First-principles data

a collision-limit estimate on CCSD(T)//PBE0-D3(BJ) predicts that the gas-phase reaction [InH2Me]2 → 2 InH2Me (remark: not checked against measurements) has a log10 of an upper bound on the high-pressure rate constant in s⁻¹ (200 °C) of 7.5, a log10 of an upper bound on the high-pressure rate constant in s⁻¹ (300 °C) of 9.4 and a log10 of an upper bound on the high-pressure rate constant in s⁻¹ (400 °C) of 10.8.
a collision-limit estimate on CCSD(T)//PBE0-D3(BJ) predicts that the gas-phase reaction [PbBr2]2 → 2 PbBr2 (remark: not checked against measurements) has a log10 of an upper bound on the high-pressure rate constant in s⁻¹ (200 °C) of 5.3, a log10 of an upper bound on the high-pressure rate constant in s⁻¹ (300 °C) of 7.7 and a log10 of an upper bound on the high-pressure rate constant in s⁻¹ (400 °C) of 9.4.